Simulation summary

We ran DFT (r2SCAN) on Mg on the Sc site in ScTiNi in P-62m (1 in every 9 substituted) and found that its energy of substitution is 0.65 eV.
When a neutral Au-on-I antisite in Sr4AuN2I in R-3m (32-atom cell, from the pure elements) is calculated with r²SCAN+D3(BJ) (remark: doubtful: it includes the strain energy of another functional's geometry), the formation enthalpy is 2.87 eV.
We ran DFT (PBEsol) on the (11-20) face of Pt3Ni in R-3m (6.8-Å-thick slab) and found that its spin polarization near the Fermi level is -20.13 % and its largest on-site spin moment is 0.839 μB.
When Ti2Ru in I4/mmm is calculated with DFT (r2SCAN), the length of lattice vector a is 3.074 angstrom, the c is 9.635 angstrom, the density is 7.180 g/cm^3, the average nearest-neighbor distance is 2.643 angstrom and the minimum interatomic distance is 2.643 angstrom.